DFT results

Q: What does transition-state theory on HSE06-D3(BJ)//r²SCAN+rVV10 (no better than guessing on published processes) give for the initial uptake of bis(cyclopentadienyl)ruthenium with no inhibitor on Si(100)-(2×1), with one NH2 and one H on each dimer, and every NH2 on the same side of the row versus amorphous SiO2 with 4.1 OH per nm² (precursor at 10 Pa) (remark: r2SCAN+rVV10 missed its lab check on sticking probabilities; first steps on ideal surfaces, not a film's selectivity; one patch of a glass that a learned potential made; the slab has a lower form; this approach missed its lab check on selectivity; uptake on nitrided Si may be too high)?
A: The log10 of the uptake rate on nitrided Si over that on SiO2 (150 °C) is -5.2, the log10 of the uptake rate on nitrided Si over that on SiO2 (250 °C) is -4.9 and the log10 of the uptake rate on nitrided Si over that on SiO2 (350 °C) is -4.6.